Zr2Ge (space group No. 139); r2SCAN; density: 7.06 g/cm^3; energy above the convex hull of competing phases: 57 meV per atom; energy of cohesion: 5.84 eV per atom; Fermi-level density of states: 0.52 per eV per atom
ZnMnO2(OH)2 (space group Pm); r2SCAN+rVV10; density: 4.44 g/cm^3; energy above the convex hull of competing phases: 59 meV per atom; energy of cohesion: 4.21 eV per atom
TlSbF6 (space group R-3); PBE; density: 4.93 g/cm^3; energy above the convex hull of competing phases: -169 meV per atom; energy of cohesion: 3.72 eV per atom
WCo3B2 (space group No. 191); r2SCAN; density: 11.25 g/cm^3; energy above the convex hull of competing phases: 230 meV per atom; energy of cohesion: 5.81 eV per atom; Fermi-level density of states: 0.53 per eV per atom
Ba2WO5 (space group No. 107); r2SCAN; density: 6.00 g/cm^3; energy above the convex hull of competing phases: 121 meV per atom; energy of cohesion: 6.11 eV per atom
NaCuO2 (space group Cmcm); r2SCAN; density: 3.82 g/cm^3; energy above the convex hull of competing phases: 9 meV per atom; energy of cohesion: 3.81 eV per atom
SrRh2Ge (space group R-3m); r2SCAN; density: 8.26 g/cm^3; energy above the convex hull of competing phases: -13 meV per atom; energy of cohesion: 4.79 eV per atom; Fermi-level density of states: 0.44 per eV per atom
ScTiW2B6 (space group No. 38); r2SCAN; density: 9.12 g/cm^3; energy above the convex hull of competing phases: -23 meV per atom; energy of cohesion: 6.96 eV per atom; Fermi-level density of states: 0.20 per eV per atom
LiCuAsO4 (space group No. 74); r2SCAN; density: 5.00 g/cm^3; energy above the convex hull of competing phases: 43 meV per atom; energy of cohesion: 4.23 eV per atom
Sr2RhH5 (space group No. 129); PBE; density: 4.21 g/cm^3; energy above the convex hull of competing phases: -14 meV per atom; energy of cohesion: 3.10 eV per atom [experimental value: Sr2RhH5 (fluorite-type metal lattice, Fm-3m): density 4.2 g/cm³]
monoclinic Nb6C5 (space group C2/m); r2SCAN; density: 7.63 g/cm^3; energy above the convex hull of competing phases: -65 meV per atom; energy of cohesion: 7.67 eV per atom; Fermi-level density of states: 0.36 per eV per atom
NaHfOsH6 (space group No. 216); r2SCAN; density: 8.66 g/cm^3; energy above the convex hull of competing phases: 63 meV per atom; energy of cohesion: 3.56 eV per atom; Fermi-level density of states: 0.34 per eV per atom